amorphous SiO2 after drying, with exposed, strained Si and a free OH coverage of 1.4 per nm², reaction SiH3Cl → SiH3* + Cl*, 1.45 nm² cell, gas at 10 Pa by transition-state theory on rev-vdW-DF2//r²SCAN+rVV10 (remark: this method missed its lab check on sticking probabilities; one patch of a glass that a learned potential made; the slab has a lower form) => Arrhenius activation energy referenced to the adsorbed state at 250 °C 0.59 eV, log10 of the rate constant from the adsorbed state in s⁻¹ at 250 °C 6.3, log10 kr (reverse reaction, kr in s⁻¹) at 250 °C -14.7, log10 of the reactive sticking probability at 250 °C -6.5
NH2/NH-terminated amorphous Si3N4 (4.3 NH2/nm², 4.3 NH/nm²), reaction NH2* + triazole → C2H2N3* + NH3 (triazole = 1,2,4-triazole), 1.16 nm² cell, gas at 10 Pa by transition-state theory on r²SCAN+rVV10 (remark: this method missed its lab check on sticking probabilities; a lower path may exist; its edge-sharing tetrahedra may be unusually reactive; one patch of a glass that a learned potential made; the slab has a lower form) => Arrhenius activation energy referenced to the adsorbed state at 250 °C 1.42 eV, log10 of the forward prefactor in s⁻¹ at 250 °C, with the adsorbed state as the initial state 12.4, log10 of the rate constant from the adsorbed state in s⁻¹ at 250 °C -1.3, log10 kr (reverse reaction, kr in s⁻¹) at 250 °C 0.4, log10 of the reactive sticking probability at 250 °C -9.0
clean W(110), reaction [C4H3N]H* + MoCl5 → [C4H3N]MoCl4* + HCl at a full inhibitor layer of pyrrole (bound by pyrrole → C4H4N* + ½ H2; 4.7 per nm²), 1.48 nm² cell, gas at 10 Pa by transition-state theory on r²SCAN+rVV10 (remark: not checked against measurements; each molecule is taken to wait as the bound ion; from a constrained structure, not a true saddle; the adsorbed precursor is ionized, so this holds only at about one per cell; with estimated vibrations) => Arrhenius activation energy referenced to the adsorbed state at 400 °C 1.27 eV, log10 of the forward prefactor in s⁻¹ at 400 °C, with the adsorbed state as the initial state 11.4, log10 of the rate constant from the adsorbed state in s⁻¹ at 400 °C 1.8
bare Ru(0001), reaction AlMe3 → AlMe2* + Me* (AlMe3 = trimethylaluminium) at a full inhibitor layer of acetic acid (bound by AcOH → C2H3O2* + ½ H2; 7.6 per nm²), less one molecule per cell,, 1.57 nm² cell, gas at 10 Pa by transition-state theory on r²SCAN+rVV10 (remark: not checked against measurements; from a constrained structure, not a true saddle; the top may be a constrained point on the way into the layer; with estimated vibrations) => Arrhenius activation energy referenced to the adsorbed state at 250 °C 0.20 eV, log10 of the forward prefactor in s⁻¹ at 250 °C, with the adsorbed state as the initial state 13.1, log10 of the rate constant from the adsorbed state in s⁻¹ at 250 °C 11.2, log10 kr (reverse reaction, kr in s⁻¹) at 250 °C 1.9, log10(r_fwd / s⁻¹) per site at 250 °C, reverse reaction neglected 3.9